According to r2SCAN, RbCdAuS2 [Pcca] has a density of 5.50 g/cc, a formation energy ΔE_cp relative to the most competing phases of 0 meV atom⁻¹ and an atomization energy per atom of 3.08 eV per atom.
At the PBEsol level, Y₇RhZr₈N₁₆ [P1̄, triclinic] shows a density of 6.85 g/cc, a formation energy ΔE_cp relative to the most competing phases of 66 meV atom⁻¹ and an electronic density of states at the Fermi level N(E_F) of 0.29 per eV per atom.
At the r²SCAN+U level, triclinic potassium gadolinium molybdate shows a density of 4.96 g/cc and a formation energy ΔE_cp relative to the most competing phases of -36 meV atom⁻¹.
According to r²SCAN+rVV10, AuSiP [R3m, rhombohedral] has a density of 7.07 g/cc, a formation energy ΔE_cp relative to the most competing phases of -92 meV atom⁻¹ and an atomization energy per atom of 4.27 eV per atom.
According to r2SCAN, V₄W₅Mo₂ [C2/m, monoclinic] has a density of 13.35 g/cc, a formation energy ΔE_cp relative to the most competing phases of 10 meV atom⁻¹, an atomization energy per atom of 6.44 eV per atom and an electronic density of states at the Fermi level N(E_F) of 0.51 per eV per atom.
At the r²SCANh level, Zn16Ti7SiO32 [C2/m] shows a density of 5.39 g/cc and a formation energy ΔE_cp relative to the most competing phases of 46 meV atom⁻¹.
At the r2SCAN level, Ba₂(O₂)F₂ [C2/m, monoclinic] shows a density of 5.29 g/cc, a formation energy ΔE_cp relative to the most competing phases of 18 meV atom⁻¹ and an atomization energy per atom of 5.04 eV per atom.
At the HSE06 level, LiNb₂O₅ [Cmmm, orthorhombic] shows a density of 4.50 g/cc and a formation energy ΔE_cp relative to the most competing phases of 98 meV atom⁻¹.